Within hybrid DFT (HSE06), a manganese interstitial defect in A-La2O3 (chemical potentials referenced to the elemental phases) (remark: a lower state may be missing; a hybrid suits this metal reservoir poorly; not checked against measurements) is found to have a formation energy with Fermi level at valence band top (charge -1) of 9.08 eV, a formation energy with Fermi level at valence band top (charge -3) of 18.64 eV and a formation energy with Fermi level at valence band top (charge -5) of 28.40 eV.
Within r2SCAN with HSE06 band edges, interstitial Mn in CuAu-ordered GaAlAs2 (space group P-4m2) (an ordered alloy, in the growth that favours it most, with chemical potentials relative to the elements of -0.37 eV for Mn) (remark: a lower state may be missing; not checked against measurements) is found to have a formation energy with Fermi level at valence band top (charge +2) of 0.16 eV, a formation energy with Fermi level at valence band top (charge +1) of 1.23 eV, a formation energy with Fermi level at valence band top (charge 0) of 2.86 eV, a formation energy with Fermi level at valence band top (charge -1) of 5.03 eV and a formation energy with Fermi level in mid gap of 2.01 eV.
Within r2SCAN with HSE06 band edges, calcium at the zinc position in S3SeZn4 (space group P-43m) (atomically ordered alloy, growth limit most favourable to defect formation, calcium and zinc chemical potentials of -4.63 and -1.7 eV, respectively, measured from the elements) (remark: not checked against measurements) is found to have a formation energy with Fermi level at valence band top (charge +2) of 2.10 eV, a formation energy with Fermi level at valence band top (charge 0) of 1.31 eV, a formation energy with Fermi level at valence band top (charge -1) of 5.19 eV, a formation energy with Fermi level at valence band top (charge -2) of 8.38 eV and a formation energy with Fermi level in mid gap of 1.31 eV.
A platinum interstitial defect in BN (space group F-43m) (under the most favourable growth conditions for the dopant, Δμ_Pt = 0 eV relative to the elemental phase) was studied in r2SCAN with HSE06 band edges (remark: a lower state may be missing; the guest may have taken a host atom's site; not converged with the cell's size; not checked against measurements), where its formation energy with Fermi level at valence band top (charge +1) equals 16.53 eV, its formation energy with Fermi level at valence band top (charge 0) equals 19.44 eV, its formation energy with Fermi level at valence band top (charge -1) equals 23.27 eV and its formation energy with Fermi level in mid gap equals 19.42 eV.